Calculated properties

HSE06 run on ordered TaW0.8Mo0.2 (P4/mmm), uniaxial [110] strain of +3% finished: density of states within about 0.2 eV of the Fermi level = 0.578 states/eV per atom, energy relative to the unstrained cell = 8.431 meV/atom, uniaxial stress, positive in tension = 5.434 GPa